Computed values

At the r2SCAN+rVV10 level, a (110) slab of tetragonal ordered CuIn0.5Al0.5Te2 [I-4, no. 82] (top layer Te, then CuAl, from the bulk band edges) shows an IP of 4.94 eV.
At the r2SCAN with HSE06 band edges level, the Sn_As defect in hexagonal As2CaGa2 [P6_3/mmc, no. 194] (in the growth that favours it most) shows a formation energy for EF in the middle of the band gap of 0.33 eV.
At the r2SCAN+U level, a (001) slab of monoclinic Ca2MnO6W [P2_1/c, no. 14] (top layer half a layer of Ca, then O, O, O, MnW, O, O, O, 2 Ca and O) shows an E_surf of 1.30 J/m^2.
At the r2SCAN with HSE06 band edges level, the N_S defect in trigonal Cu2GeS4Sr [P3_221, no. 154] (site 6c at 0.1 0.77 0.5, in the growth that favours it most) shows a formation energy for EF in the middle of the band gap of 2.18 eV.
At the r2SCAN+rVV10 with HSE06 band edges level, the H_i defect in emplectite BiCuS2 (in the growth that favours it most) shows a formation energy for EF in the middle of the band gap of 1.34 eV.
According to HSE06, the H_i defect in orthorhombic GaMg2N4P [Pmn2_1, no. 31] has a trap level Et − Ev (1+/1−) of 2.78 eV and a trap depth Ec − Et (1+/1−) of 1.27 eV.
At the r2SCAN level, a dilute Ga solute in tetragonal ordered Sn0.75Ge0.25 [P-4m2, no. 115] (remark: it replaces Ge) shows a ΔH_sol at saturation of -0.12 eV and a change in volume on solute incorporation of -1.4 Å³ per solute atom.
According to r2SCAN, a (10-11) slab of trigonal Ca3S2Se [P-3m1, no. 164] (top layer half a layer of Se, then Ca) has a position of filled surface states above the valence band edge of 0.27 eV and an isotropic surface stress f (tensile positive) of 0.4 N/m.
At the r2SCAN+rVV10 with HSE06 band edges level, the N_Se defect in orthorhombic Ba2InSbSe5 [Cmc2_1, no. 36] (site 4a at 0 0.28 0.03, in the growth that favours it most) (remark: further charges may be stable; By its imaginary polar vibration the perfect crystal would distort at 0 K, and these numbers are for the undistorted form) shows a formation energy for EF in the middle of the band gap of 2.80 eV.
At the r2SCAN level, a (110) slab of triclinic AuO6Sc3 [P-1, no. 2] (top layer O, then O and O) shows an O surface-atom displacement along the outward normal, referenced to the slab center of 0.05 Å.
At the r2SCAN level, the (Sc_Hf–Ta_Hf) defect complex in orthorhombic hafnium oxide [Pca2_1, no. 29] shows a metastable trap level Et − Ev (2−/3−) of 4.63 eV.
According to r2SCAN, the (10-10) surface of Cs2S2O6 [P63mc] (ending in half a plane of Cs over O) has a Cs surface-atom displacement along the outward normal, referenced to the slab center of -0.29 Å.
According to r2SCAN, a self-trapped electron in orthorhombic AsBiCa2O6 [Cmc2_1, no. 36] has an EST of 0.82 eV, a level depth from the CBM (E_CBM − E) of 2.77 eV, a distortion energy E_dist of 1.95 eV and a barrier height for site-to-site hopping of 0.74 eV.
According to HSE06, a random alloy of La0.5Y0.5NbO4 [C2/c] has a calculated Eg (with SOC) of 5.28 eV, a calculated minimum direct energy gap of 5.37 eV and a calculated band gap bowing parameter of 0.12 eV.
According to r2SCAN, a (100) slab of cubic Cr4GeS8 [F-43m, no. 216] (top layer 2 S, then 2 S and 2 Cr, from the bulk band edges) has an electron affinity (EA) of 5.39 eV.
According to r2SCAN+rVV10, the (120) surface of GeF2 [Pnma] (ending in F over Ge) has a position of filled surface states above the valence band edge of 0.21 eV and an isotropic surface stress f (tensile positive) of 0.0 N/m.
According to r2SCAN with HSE06 band edges, interstitial Ta in Ag2Ta4O11 [R-3c] (in equilibrium with the phases into which the crystal would decompose) (remark: further charges may be stable) has a formation energy for EF in the middle of the band gap of 5.60 eV.
According to r2SCAN, the (001) surface of Ag2NiO2 [C2/m] (ending in Ag over O) has a sphere-integrated magnetisation of the outermost nickel atoms of 0.85 μB.
At the r2SCAN with HSE06 band edges level, In on Y's site in YMgInS4 [Imma] shows an unpaired-electron count n_unp at a net charge of +1 of 1 and an unpaired-electron count n_unp at a net charge of 0 of 0.00.
At the r2SCAN level, Zr5S8 [R-3m] shows a calculated E_gap of 0.00 eV.
At the r2SCAN+rVV10 level, a (001) slab of triclinic AlPSSe3 [P1, no. 1] (top layer half a layer of P, then SeS, from the bulk band edges) shows an electron affinity (EA) of 4.58 eV.
According to r2SCAN, the (110) surface of half-Heusler ScAuSn [F-43m] (ending in ScAuSn over ScAuSn) has a vacuum work function of 4.15 eV.
According to HSE06, a (211) slab of pyrochlore Mn2O7Y2 (top layer half a layer of YMn, then 2 O, from the bulk band edges) has an IP of 6.80 eV.
At the r2SCAN+rVV10 with HSE06 band edges level, the Ti_Ge defect in rhombohedral germanium telluride shows an unpaired-electron count n_unp at a net charge of +2 of 0.00, an unpaired-electron count n_unp at a net charge of +1 of 1 and an unpaired-electron count n_unp at a net charge of 0 of 2.